DFT results

- Mn3Fe8Si5 (space group Pm-3m), (110) surface: RPBE (remark: on the MnFe2Si side of (110), next to Fe and Mn) barrier to splitting gaseous N2 in RPBE 0.99 eV
- Ru₂ScSn(110) slab (space group Fm3̄m): RPBE (remark: on (110), next to Ru and Sc) barrier to splitting gaseous N2 in RPBE 1.02 eV, barrier to splitting adsorbed N2 in RPBE 2.02 eV, transition-state energy for splitting N2 in RPBE 1.02 eV, energy of N2's fragments side by side in RPBE 0.68 eV
- Sc4Rh3Sn (space group P4/mmm), (001) surface: RPBE (remark: on the Sc side of (001), with the saddle 1.31 eV below the gas) barrier to splitting gaseous N2 in RPBE 0.00 eV
- UHf3C4 (space group C2/m), (001) surface: RPBE (remark: on (001), next to C and U) barrier to splitting gaseous N2 in RPBE 0.44 eV
- YCo3B2 (space group P6/mmm), (11-21) surface: RPBE (remark: on (11−21), with the saddle 0.92 eV below the gas) barrier to splitting gaseous N2 in RPBE 0.00 eV
- InNi₂Sc₂(010) slab (space group Cmmm): RPBE (remark: on the Sc side of (010), next to Ni and Sc) barrier to splitting gaseous N2 in RPBE 0.05 eV, barrier to splitting adsorbed N2 in RPBE 1.12 eV, transition-state energy for splitting N2 in RPBE 0.05 eV, energy of N2's fragments side by side in RPBE -1.58 eV
- CoGaSc(101) slab (space group Pnma): RPBE (remark: on (101), next to Co and Sc) barrier to splitting gaseous N2 in RPBE 0.06 eV, barrier to splitting adsorbed N2 in RPBE 1.04 eV, transition-state energy for splitting N2 in RPBE 0.06 eV, energy of N2's fragments side by side in RPBE -1.04 eV
- CuLa₂Ni₂(010) slab (space group Cmcm): RPBE (remark: on (010), next to La and Ni) barrier to splitting gaseous N2 in RPBE 0.42 eV, barrier to splitting adsorbed N2 in RPBE 1.17 eV, transition-state energy for splitting N2 in RPBE 0.42 eV, energy of N2's fragments side by side in RPBE -1.48 eV
- In₂₀Nb₇Zr(113) slab (space group Pmm2): RPBE (remark: on the first side of (113), next to In and Nb) barrier to splitting gaseous N2 in RPBE 1.18 eV, barrier to splitting adsorbed N2 in RPBE 1.68 eV, transition-state energy for splitting N2 in RPBE 1.18 eV, energy of N2's fragments side by side in RPBE -0.43 eV
- Li2ThGe2 (space group I4/mmm), (001) surface: RPBE (remark: on the Li side of (001), next to Ge, Li and Th) barrier to splitting gaseous N2 in RPBE 0.78 eV, barrier to splitting adsorbed N2 in RPBE 1.62 eV, transition-state energy for splitting N2 in RPBE 0.72 eV, energy of N2's fragments side by side in RPBE -1.22 eV
- NaCl-type hafnium monocarbide(100) slab: RPBE (remark: on (100), next to C and Hf) barrier to splitting gaseous N2 in RPBE 2.21 eV, barrier to splitting adsorbed N2 in RPBE 2.30 eV, transition-state energy for splitting N2 in RPBE 2.21 eV, energy of N2's fragments side by side in RPBE 0.34 eV
- GaNi₃Sc₂(101̄2) slab (space group P6₃/mmc): RPBE (remark: on (10−12), next to Ni and Sc) barrier to splitting gaseous N2 in RPBE 0.36 eV, barrier to splitting adsorbed N2 in RPBE 0.86 eV, transition-state energy for splitting N2 in RPBE 0.36 eV, energy of N2's fragments side by side in RPBE -0.53 eV
- LiNi₂Tb₂(110) slab (space group P4/mbm): RPBE (remark: on (110), with the saddle 0.43 eV below the gas) barrier to splitting gaseous N2 in RPBE 0.00 eV
- MgNi₂Y₂(110) slab (space group P4/mbm): RPBE (remark: on (110), nearest to Ni) barrier to splitting gaseous N2 in RPBE 0.18 eV
- Ta2FeNiGe2 (space group Pmn21), (120) surface: RPBE (remark: on (120), next to Fe, Ni and Ta) barrier to splitting gaseous N2 in RPBE 1.17 eV, barrier to splitting adsorbed N2 in RPBE 1.53 eV, transition-state energy for splitting N2 in RPBE 1.17 eV, energy of N2's fragments side by side in RPBE 0.51 eV